Simulation summary

In4AuAgYb2 (space group Amm2), -3% uniaxial strain along [010] by r²SCAN (remark: doubtful: the average over energy may be far from the value at the Fermi level itself, and can even change the other way) => average DOS within approximately ±0.2 eV of the Fermi level 1.930 states/eV per atom
TlLi2AsS4 (space group I-42m) by PET-OMat-S (machine-learned potential) => incompressibility 27 GPa
Ru2Co2Ni3 (space group Cmmm) by HSE (remark: doubtful: it includes the strain energy of another functional's geometry) => E_f 0.1 eV atom⁻¹
AlBiSiS (space group P3m1) by mBEEF (remark: doubtful) => m_h* (harmonic average over directions) 0.186 m₀
ZnFe3 (space group I4/mmm) by WC => net spin moment 1.7 μ_B/atom
MnCo4Al5 (space group P4/mmm) by optPBE-vdW => average DOS within approximately ±0.2 eV of the Fermi level 0.452 states/eV per atom, near-E_F spin polarization -20.46 %, largest atomic spin magnetic moment 1.880 μB
NaSbSe2 (space group C2/c) by GGA-PBEsol => incompressibility 25 GPa
GaMg2Zr (space group I4/mmm) by r²SCAN => average DOS within approximately ±0.2 eV of the Fermi level 0.880 states/eV per atom, avg. Fermi velocity v_F 3.504 10⁵ m/s
Li2SiO3 (lithium metasilicate) (space group Cmc2_1), +3.6% uniaxial strain along [010] by HSE06@PBE => calculated min. direct gap 7.287 eV
NbTaBa2O7 (space group Amm2) by r²SCAN => mean atomic volume 15 Å^3/atom
Ti4Bi2NaRbO12 (space group Amm2) by GGA-PBEsol => mean atomic volume 13 Å^3/atom
NiCo2MnHf8 (space group C222) by GGA-PBE => length of lattice vector a 5.550 Å, b lattice parameter 8.863 Å, length of lattice vector c 8.843 Å
GeN (space group Pnnm) by HSE03 => calculated band gap 1.7 eV
Au5Mn2 (space group C2/m), no spin by SCAN+rVV10 => average DOS within approximately ±0.4 eV of the Fermi level 0.911 states/eV per atom, energy relative to the FM-initialized state 2523 meV per Mn atom
ZrTi2PtSi4 (space group Pm), +1.6% biaxial strain in the (001) plane by r²SCAN => length of lattice vector a 4.984 Å, b lattice parameter 3.752 Å, length of lattice vector c 6.941 Å, mass density 6.325 g/cm^3, average distance from each atom to its closest neighbor 2.488 Å, distance from titanium to the closest atom in its first coordination shell 2.551 Å
Cu5Ta (space group P-62m) by MACE-MPA-0 (machine-learned potential) => mean atomic volume 13 Å^3/atom